Calculated properties

| compound | symmetry | case | theory | remark | result |
|---|---|---|---|---|---|
| gaseous Al(NCO)3 | - | name: tris(isocyanato)aluminium | binary-encounter-Bethe (BEB) theory on Hartree-Fock orbitals with an ωB97M-V threshold | this method missed its lab check | peak electron-impact total ionization cross section (TICS) 13.7 Å² |
| B1 lead selenide | - | antimony replacing selenium (SbSe) | r²SCAN+rVV10 with HSE06 band edges + a hydrogenic model with r²SCAN's band mass | spin-orbit coupling matters here, and is left out; this method missed its lab check | (0/-) thermodynamic transition level above the valence band edge 0.00 eV; (0/-) thermodynamic transition level below the conduction band edge 0.72 eV |
| gas-phase addition Mo((CH3)3CN)2Cl2 + NH3 → Mo((CH3)3CNH)((CH3)3CN)(NH2)Cl2 | - | - | ωB97X-D3(BJ) | - | Mo Hirshfeld charge (first reactant) 0.70 e; length of the reacting H–N bond in the second reactant 1.01 Å; Mayer bond order of the reacting H-N bond in the second reactant 1.00 |
| the reaction hfac* → CF3C(O)CC(CF3)O* + H* on Rh(100) | - | hfac: hexafluoroacetylacetonate | harmonic transition-state theory on rev-vdW-DF2 | this method missed its lab check on barriers | log10(k_f/s⁻¹) at 200 °C 8.5; log10(k_f/s⁻¹) at 300 °C 9.4; log10(k_f/s⁻¹) at 400 °C 9.9; base-10 logarithm of the per-site reverse rate constant in s⁻¹ at 300 °C and unit coverages 5.5 |
| IGZO | - | recoiling O atom, layered, Ga/Zn ordered, cell edges b < a < c, bound to 1 Ga and 3 In, 182 atoms in the cell, 0 K, PKA direction some 3° off [-100] (28° from the nearest bond direction), aimed 1.1 Å wide of the In atom 2.0 Å ahead, one 22.6 eV recoil trajectory | r²SCAN | not checked against measurements; may depend on the k-points and the cell's size | stored energy of the relaxed damage 5.72 eV |
| F-terminated Si(100)-(2×1) (one F per dimer atom) | - | one impact of a neutral 25 eV F atom, impinging normally, impact parameters 1.31 Å (Si, 2.5 Å below the top) and 0.63 Å (Si, 3.9 Å below the top), slab 0 K, depth below the host's uppermost atom, negative if above | r²SCAN molecular dynamics | the slab is thin for this impact; one trajectory, not a mean | projectile depth at 0.6 fs -3.48 Å; projectile depth at 4.5 fs -2.85 Å; projectile depth at 8.4 fs -2.22 Å; projectile depth at 12.4 fs -1.59 Å; projectile depth at 16.3 fs -0.96 Å; projectile depth at 20.1 fs -0.33 Å |
| Sn-doped monoclinic HfO2 (P21/c) with 6.25% of cation sites substituted | - | polar-phase (001) in-plane lattice, ε_∥ = 0%, this phase in its lowest-energy epitaxial orientation, single quasirandom Hf30Sn2O64 supercell | r²SCAN+rVV10 | not checked against measurements | shortest axis of the pseudocubic unit cell 5.015 Å; intermediate pseudocubic lattice parameter 5.235 Å; largest of the three pseudocubic cell lengths 5.243 Å |
| amorphous In2O3 | - | In atom (bonded to 6 O; 3.95 Å from the defect) at an O vacancy holding one H (charge +1; as H on metal; the missing O was bonded to 4 In; nearest metals In at 2.0 Å, In at 2.3 Å, In at 2.4 Å, In at 2.8 Å and In at 4.0 Å) | r²SCAN | not checked against measurements; a learned potential made the glass; without the cell's charged background, about 0.2 eV higher per unit of positive charge; with the core hole its sign may differ | initial-state contribution to the In 1s binding energy shift from the average over In atoms in the defect-free film -0.41 eV; In 1s binding energy shift in the initial-state approximation, relative to the same atom without the defect 0.16 eV |
| ζ-niobium pentoxide | - | chromium interstitial (Cr_{i}) | HSE06 | - | nearest-neighbour Cr–O distance, charge state 0 1.96 Å |
| N_O defect near the interface between amorphous HfO2 and the amorphous InGaZn4O7 beneath it | - | 1.9 Å deep in the a-InGaZn4O7 layer measured from interface 2, bonded to 1 Ga, 1 In and 2 Zn | HSE06 | one site in one model | total spin moment in charge state +2 1 μB; length of the shortest bond formed by the N atom, with O, charge state +2 1.374 Å; IAO atomic charge of N for the defect in charge state +2 -0.48 e; Hirshfeld spin on the main spin-bearing atom, N, q = +2 0.64 μB |
| polar Pca2_1 Hf0.5Zr0.5O2(111) slab between the (0001) faces of two ruthenium electrodes shorted together | - | 6 cation planes thick, ordered alloy, hcp Ru strained to fit the film, abrupt single-domain model, polarization counted from cubic fluorite, with In in place of all the outermost cations and 1/2 O removed for each outermost cation at its top interface, polarized toward the top interface, at the interface that the polarization points away from | r²SCAN+rVV10 | not checked against measurements | film–electrode spacing, measured from the outermost cations to the first electrode plane 2.91 Å; Δz_buckling (first electrode layer) 0.17 Å; total Bader charge in the interface-side half of the electrode slab 1.58 e/nm²; Bader atomic charge averaged over the film's outermost O atoms -1.24 e; largest outward offset of the film's O from its terminal cation layer 1.01 Å |
| Ru2Al3 | I4/mmm | free-standing 2.86 nm thick (001) film, slab of 20 atomic layers cleaved to leave Al 1.26 Å above the underlying Ru plane on each face | PBEsol on rescaled r²SCAN geometries | not checked against measurements | E − E_bulk per atom at 0 K 0.084 eV/atom; excess energy normalized by the nominal surface area at 0 K 1.43 J/m^2 |